At the r2SCAN+U level, Bi2CoAlO6 [R3, #146] shows a conduction-band effective mass of 1.10 m_e.
At the r2SCAN+rVV10 level, ordered MgTe0.8S0.2 [I-4m2, #119] shows a conduction-band effective mass of 0.31 m_e.
According to r2SCAN+rVV10, RbInI2 [R-3m] has a conduction-band effective mass of 0.46 m_e.
According to r2SCAN+U, Sr2TiMoO6 [C2/m, #12] has a conduction-band effective mass of 0.70 m_e.